β-tin Si in I41/amd
functional: PBEsol
density of states within about 0.2 eV of the Fermi level: 0.353 states/eV per atom
mean Fermi velocity: 12.71 10⁵ m/s
energy relative to the diamond structure: 187.8 meV/atom

WHfC2 in P-6m2, #187
functional: WC
density of states within about 0.2 eV of the Fermi level: 0.310 states/eV per atom
mean Fermi velocity: 7.139 10⁵ m/s

ordered AgIn0.5Ga0.5 in P4/mmm, #123
functional: LDA
density of states within about 0.2 eV of the Fermi level: 0.316 states/eV per atom

B11 TiCu, +1% biaxial strain in the (001) plane
functional: LDA
density of states within about 0.2 eV of the Fermi level: 0.611 states/eV per atom
mean Fermi velocity: 3.856 10⁵ m/s

NbC in P-6m2, #187
functional: LDA
density of states within about 0.2 eV of the Fermi level: 0.794 states/eV per atom
mean Fermi velocity: 3.750 10⁵ m/s
shear modulus (Hill average): 109.3 GPa
Young's modulus (Hill average): 292.4 GPa
elastic constant C11: 496.8 GPa
elastic constant C12: 187.6 GPa
lab value: NbC (B1, Fm-3m): shear modulus 188 GPa (300 K); NbC (Fm-3m): Young's modulus 580 GPa

D022 NbGa3
functional: LDA
density of states within about 0.2 eV of the Fermi level: 0.158 states/eV per atom
mean Fermi velocity: 3.569 10⁵ m/s

δ-TiH2, at 6 GPa
functional: r2SCAN
density of states within about 0.2 eV of the Fermi level: 0.534 states/eV per atom
mean Fermi velocity: 2.018 10⁵ m/s

TiNbC2 in P4/mmm, #123
functional: PBE
density of states within about 0.2 eV of the Fermi level: 0.319 states/eV per atom
mean Fermi velocity: 6.422 10⁵ m/s

D022 NbAl3 in I4/mmm, #139
functional: PW91
density of states within about 0.2 eV of the Fermi level: 0.131 states/eV per atom

Ta2Si in I4/mcm
functional: PBEsol
density of states within about 0.2 eV of the Fermi level: 0.548 states/eV per atom
Drude plasma energy (mean over directions): 3.380 eV
Drude plasma energy (in the basal plane): 3.114 eV
Drude plasma energy (along c): 3.857 eV
resistivity times mean free path, ρλ (mean over directions): 18.14 10⁻¹⁶ Ω m²
resistivity times mean free path, ρλ (in the basal plane): 19.37 10⁻¹⁶ Ω m²

TiTa2NbN4 in I-4m2, #119
functional: r2SCAN
density of states within about 0.2 eV of the Fermi level: 0.442 states/eV per atom

TaWN2 in Imm2, #44
functional: PBE
density of states within about 0.2 eV of the Fermi level: 0.343 states/eV per atom
mean Fermi velocity: 5.521 10⁵ m/s

Ta2B in P-3m1, #164
functional: r2SCAN
density of states within about 0.2 eV of the Fermi level: 0.690 states/eV per atom
mean Fermi velocity: 4.124 10⁵ m/s
Drude plasma energy (mean over directions): 5.087 eV
Drude plasma energy (in the basal plane): 5.395 eV
Drude plasma energy (along c): 4.407 eV
resistivity times mean free path, ρλ (mean over directions): 8.850 10⁻¹⁶ Ω m²

TiAl2 in Cmcm
functional: PBE
density of states within about 0.2 eV of the Fermi level: 0.743 states/eV per atom

TaSiC2 in R3m, #160
functional: PBE
density of states within about 0.2 eV of the Fermi level: 0.382 states/eV per atom
mean Fermi velocity: 3.727 10⁵ m/s
Drude plasma energy (mean over directions): 3.808 eV
Drude plasma energy (in the basal plane): 3.775 eV
Drude plasma energy (along c): 3.873 eV
resistivity times mean free path, ρλ (mean over directions): 15.21 10⁻¹⁶ Ω m²

bcc K, at 2 GPa
functional: PBEsol
density of states within about 0.2 eV of the Fermi level: 0.676 states/eV per atom
mean Fermi velocity: 8.192 10⁵ m/s
shear modulus (Hill average): 2.35 GPa
Young's modulus (Hill average): 6.54 GPa
elastic constant C11: 11.35 GPa
elastic constant C12: 9.78 GPa
lab value: K (Im-3m) at ambient pressure: C12 3.153 GPa (single crystal); K (bcc, Im-3m) at ambient pressure: shear modulus 1.3 GPa, Young's modulus 3.53 GPa (90 K), C11 3.7 GPa (single crystal, 298 K)

rock salt LaTe
functional: PBE
density of states within about 0.2 eV of the Fermi level: 0.696 states/eV per atom
mean Fermi velocity: 6.340 10⁵ m/s

CdSe in P63/mmc
functional: PBE+D3
density of states within about 0.2 eV of the Fermi level: 0.022 states/eV per atom
energy relative to the zinc blende structure: 131.5 meV/atom

SnSi3 in P3m1, on the lattice of GeSi3
functional: r2SCAN
density of states within about 0.2 eV of the Fermi level: 0.104 states/eV per atom

ordered SbP1.5As0.5Al in P3m1, #156
functional: PBEsol
density of states within about 0.2 eV of the Fermi level: 0.375 states/eV per atom

HfNbCSi in P4/mmm
functional: PBE
density of states within about 0.2 eV of the Fermi level: 0.447 states/eV per atom
mean Fermi velocity: 4.874 10⁵ m/s

AuCu3-type YIn3
functional: r2SCAN
density of states within about 0.2 eV of the Fermi level: 0.422 states/eV per atom
mean Fermi velocity: 7.323 10⁵ m/s

MoRuCo2 in P4/mmm, #123, on the lattice of TaRuCo2
functional: PBE
density of states within about 0.2 eV of the Fermi level: 1.022 states/eV per atom
mean Fermi velocity: 2.827 10⁵ m/s
largest spin moment on one atom: 0.000 μB

fcc Pd, -2% biaxial strain in the (001) plane
functional: r2SCAN
density of states within about 0.2 eV of the Fermi level: 1.994 states/eV per atom
mean Fermi velocity: 2.994 10⁵ m/s
Drude plasma energy (mean over directions): 7.472 eV
Drude plasma energy (in the basal plane): 7.517 eV
Drude plasma energy (along c): 7.382 eV
resistivity times mean free path, ρλ (mean over directions): 4.170 10⁻¹⁶ Ω m²
lab value: unstrained Pd (Fm-3m): plasma energy 5.67 eV (from infrared Drude fit, optical), plasma energy 6.5 eV (crystalline, Drude range up to 0.16 eV, damping 0.16 eV, optical), plasma energy 5.5 eV

ordered W0.25Mo0.75 in P4/mmm, #123
functional: revPBE
remark: doubtful
density of states within about 0.2 eV of the Fermi level: 0.495 states/eV per atom

Au in Fm-3m
functional: PBEsol
density of states within about 0.2 eV of the Fermi level: 0.284 states/eV per atom
mean Fermi velocity: 13.37 10⁵ m/s
Drude plasma energy (mean over directions): 8.919 eV
resistivity times mean free path, ρλ (mean over directions): 8.382 10⁻¹⁶ Ω m²
lab value: plasma energy 8.9 eV (Drude fit with constant interband permittivity)

Ru2Al3 in I4/mmm, #139
functional: LDA
density of states within about 0.2 eV of the Fermi level: 0.269 states/eV per atom

LiMgRhSn in F-43m, #216
functional: r2SCAN
density of states within about 0.2 eV of the Fermi level: 0.390 states/eV per atom
mean Fermi velocity: 8.192 10⁵ m/s

B2 ScRu in Pm-3m
functional: PBEsol
density of states within about 0.2 eV of the Fermi level: 0.902 states/eV per atom
mean Fermi velocity: 5.300 10⁵ m/s
shear modulus (Hill average): 57.41 GPa
Young's modulus (Hill average): 153.5 GPa
elastic constant C11: 257.0 GPa
elastic constant C12: 106.8 GPa
lab value: Young's modulus 155 GPa (B2)

LaB6 in Pm-3m, +2% uniaxial strain along [001]
functional: PBEsol
density of states within about 0.2 eV of the Fermi level: 0.134 states/eV per atom
energy relative to the unstrained cell: 5.820 meV/atom
uniaxial stress, positive in tension: 9.177 GPa

γ-MoC in P-6m2
functional: PBE
density of states within about 0.2 eV of the Fermi level: 0.218 states/eV per atom
mean Fermi velocity: 5.476 10⁵ m/s

C15 ZrV2 in Fd-3m, #227
functional: PBE
density of states within about 0.2 eV of the Fermi level: 1.869 states/eV per atom